Computed values

We ran r²SCAN on antiperovskite Mn₃AgN and found that its interband ε2 (0.5 eV) is 19, its interband ε2 (0.75 eV) is 16, its interband ε2 (1 eV) is 14, its interband ε2 (1.25 eV) is 14, its interband ε2 (1.5 eV) is 14 and its interband ε2 (2 eV) is 18.
When In3Ga9Al2 in Immm is calculated with r²SCAN, the interband ε2 (0.5 eV) is 225, the interband ε2 (0.75 eV) is 143, the interband ε2 (1 eV) is 113, the interband ε2 (1.25 eV) is 91, the interband ε2 (1.5 eV) is 64 and the interband ε2 (2 eV) is 28.